DFT results

According to harmonic transition-state theory on optB88-vdW//rev-vdW-DF2, the reaction cyclo[C(CHCH2)CCHCHCH]* → cyclo[C(CHCH2)CCCHCH]* + H* on Ru(10-15) (remark: the same calculation in rev-vdW-DF2 missed its lab check on barriers) has a log10 of the forward rate constant in s⁻¹ (200 °C) of 6.7, a log10 of the forward rate constant in s⁻¹ (300 °C) of 7.9, a log10 of the forward rate constant in s⁻¹ (400 °C) of 8.7 and a log10 of the backward rate constant in s⁻¹ (300 °C, per site at unit coverages) of 6.4. At the harmonic transition-state theory on rev-vdW-DF2 level, the dissociation of RhCl(CO)* into RhCl* and CO* on the Rh(111) surface precovered with CO at 6.0 nm⁻² (surface cell area 1.01 nm²) (remark: this method missed its lab check on clean surfaces' barriers; only an estimate, as no saddle converged; may be too fast, as any rise to the separated fragments isn't counted) shows a log10 of the forward rate constant in s⁻¹ (200 °C) of 4.5, a log10 of the forward rate constant in s⁻¹ (300 °C) of 6.0 and a log10 of the forward rate constant in s⁻¹ (400 °C) of 7.0. At the harmonic transition-state theory on RPBE//rev-vdW-DF2 level, the reaction CH3C(CH2)CH2* → CH3C(CH)CH2* + H* on Mo(110) shows a log10 of the forward rate constant in s⁻¹ (200 °C) of 8.9, a log10 of the forward rate constant in s⁻¹ (300 °C) of 9.7, a log10 of the forward rate constant in s⁻¹ (400 °C) of 10.3 and a log10 of the backward rate constant in s⁻¹ (300 °C, per site at unit coverages) of 5.7.